Task: estimate the HSE06+D3 result for BiCl2SbTe2 (Pm, no. 6).
Answer: calculated energy gap 1.77 eV

Q: What does r²SCAN0 give for AlBP2 (P-4m2)?
A: The calculated energy gap is 2.15 eV.